DFT results

* RbAgTe in P63/mmc, #194: GAM formation energy per atom -0.6 eV atom⁻¹
* nickel carbodiimide (NiCN2) in Cmcm, #63: BLYP (remark: doubtful: it includes the strain energy of another functional's geometry) formation energy per atom 0.2 eV atom⁻¹
* V2CoSi2 in Immm, #71: HSE formation energy per atom -0.4 eV atom⁻¹
* ZrTiGe in P4/nmm, #129: GGA-PBEsol formation energy per atom -0.8 eV atom⁻¹
* BiCuHfS4 in Imma, #74: GAM (remark: doubtful: it includes the strain energy of another functional's geometry) formation energy per atom -0.6 eV atom⁻¹
* InGa2P2As in I-4m2, #119: PBEsol+D3 (remark: doubtful: it includes the strain energy of another functional's geometry) formation energy per atom -0.3 eV atom⁻¹
* Cs4ZnAsP in R3m, #160: DFT-LDA formation energy per atom -0.5 eV atom⁻¹
* K2Li2SeTe in P4mm: PBEsol+D3(BJ) formation energy per atom -1.3 eV atom⁻¹